Calculated properties

## alpha-neodymium(III) sulfide
HSE06+D3 results
ΔH<sub>f</sub>: -2.44 eV/atom
measured: formation enthalpy -1191 kJ/mol (orthorhombic, 298 K)

## orthorhombic Sc<sub>2</sub>TeSe<sub>2</sub> [Fddd, no. 70]
r²SCAN results
incompressibility: 49 GPa

## tetragonal cesium magnesium arsenide CsMgAs [P4/nmm, no. 129]
r²SCAN+rVV10 results
incompressibility: 26 GPa

## cubic sodium calcium nickel hydride NaCaNiH<sub>6</sub> [F-43m, no. 216]
r²SCAN results
first-step weight loss due to H<sub>2</sub> release: 1.58 %